First-principles data

When a Cr_i center in monoclinic HfO2 (P21/c) is calculated with r2SCAN, the distance from the Cr atom to its nearest neighbour, O (charge +5) is 1.74 Å, the distance from the Cr atom to its nearest neighbour, O (charge +4) is 1.81 Å, the distance from the Cr atom to its nearest neighbour, O (charge +3) is 1.91 Å, the distance from the Cr atom to its nearest neighbour, O (charge +2) is 1.93 Å, the distance from the Cr atom to its nearest neighbour, O (charge +1) is 1.97 Å and the distance from the Cr atom to its nearest neighbour, O (charge 0) is 2.01 Å.

When a Cr_In center in bixbyite In2O3 (Wyckoff 24d, CN = 6 (O), d_avg = 2.19 Å) is calculated with DD-RSH-CAM (remark: this charge state isn't settled), the distance from the Cr atom to its nearest neighbour, O (charge +2) is 1.83 Å, the displacement of the Cr atom from the lattice site (charge +2) is 0.19 Å, the distance from the Cr atom to its nearest neighbour, O (charge +1) is 1.90 Å, the displacement of the Cr atom from the lattice site (charge +1) is 0.02 Å, the distance from the Cr atom to its nearest neighbour, O (charge 0) is 2.03 Å and the displacement of the Cr atom from the lattice site (charge 0) is 0.04 Å.

When Cr on Mo's site beside O on S's site in free-standing monolayer 2H-MoS2 is calculated with HSE06 (remark: such sites, shapes and spins missed their lab check), the distance from the Cr atom to its nearest neighbour, O (charge +1) is 1.95 Å, the Bader charge of the Cr atom (charge +1) is 1.33 e, the distance from the O atom to its nearest neighbour, Cr (charge +1) is 1.95 Å, the Bader charge of the O atom (charge +1) is -1.08 e, the distance from the Cr atom to its nearest neighbour, O (charge 0) is 1.98 Å and the Bader charge of the Cr atom (charge 0) is 1.32 e.

We ran r2SCAN on a Cr_Ti center in Pb2ZrTiO6 (lead zirconium titanium oxide) (R3m) (remark: this charge state isn't settled) and found that its distance from the Cr atom to its nearest neighbour, O (charge +2) is 1.70 Å, its displacement of the Cr atom from the lattice site (charge +2) is 0.04 Å, its distance from the Cr atom to its nearest neighbour, O (charge +1) is 1.65 Å, its displacement of the Cr atom from the lattice site (charge +1) is 0.03 Å, its distance from the Cr atom to its nearest neighbour, O (charge 0) is 1.82 Å and its displacement of the Cr atom from the lattice site (charge 0) is 0.05 Å.

When a Cr_Al center in sapphire (Al2O3) is calculated with DD-RSH-CAM, the distance from the Cr atom to its nearest neighbour, O (charge +2) is 1.79 Å, the displacement of the Cr atom from the lattice site (charge +2) is 0.13 Å, the distance from the Cr atom to its nearest neighbour, O (charge +1) is 1.84 Å, the displacement of the Cr atom from the lattice site (charge +1) is 0.03 Å, the distance from the Cr atom to its nearest neighbour, O (charge 0) is 1.94 Å and the displacement of the Cr atom from the lattice site (charge 0) is 0.04 Å.

When a Cr_Nb center in trigonal LiNbO3 is calculated with DD-RSH-CAM, the distance from the Cr atom to its nearest neighbour, O (charge -2) is 1.96 Å, the displacement of the Cr atom from the lattice site (charge -2) is 0.13 Å, the distance from the Cr atom to its nearest neighbour, O (charge -3) is 1.96 Å and the displacement of the Cr atom from the lattice site (charge -3) is 0.14 Å.

When a Cr_In center in ZnInGaO4 (zinc indium gallium oxide) (R3m) is calculated with HSE06 (remark: this charge state isn't settled), the distance from the Cr atom to its nearest neighbour, O (charge +1) is 1.92 Å, the displacement of the Cr atom from the lattice site (charge +1) is 0.00 Å, the distance from the Cr atom to its nearest neighbour, O (charge 0) is 2.04 Å and the displacement of the Cr atom from the lattice site (charge 0) is 0.01 Å.

We ran r2SCAN on a Cr_Ba center in rhombohedral BaTiO3 and found that its distance from the Cr atom to its nearest neighbour, O (charge 0) is 2.02 Å and its displacement of the Cr atom from the lattice site (charge 0) is 1.22 Å.

We ran r2SCAN on Cr on Si's site in alpha-quartz SiO2 (P3221) and found that its distance from the Cr atom to its nearest neighbour, O (charge +2) is 1.64 Å, its displacement of the Cr atom from the lattice site (charge +2) is 0.00 Å, its distance from the Cr atom to its nearest neighbour, O (charge -1) is 1.85 Å, its displacement of the Cr atom from the lattice site (charge -1) is 0.21 Å, its distance from the Cr atom to its nearest neighbour, O (charge -2) is 1.97 Å and its displacement of the Cr atom from the lattice site (charge -2) is 0.18 Å.

When interstitial Cr in cubic SrTiO3 (Pm-3m) is calculated with HSE06 (remark: this charge state isn't settled), the distance from the Cr atom to its nearest neighbour, O (charge +5) is 1.58 Å, the distance from the Cr atom to its nearest neighbour, O (charge +4) is 1.66 Å, the distance from the Cr atom to its nearest neighbour, O (charge +3) is 1.86 Å and the distance from the Cr atom to its nearest neighbour, O (charge +2) is 1.94 Å.

We ran DD-RSH-CAM on a Cr_Hf center in HfZrO4 (hafnium zirconium oxide) (P21) (alloy with an ordered atomic arrangement) and found that its distance from the Cr atom to its nearest neighbour, O (charge -2) is 2.05 Å, its displacement of the Cr atom from the lattice site (charge -2) is 0.17 Å, its distance from the Cr atom to its nearest neighbour, O (charge -3) is 2.05 Å and its displacement of the Cr atom from the lattice site (charge -3) is 0.17 Å.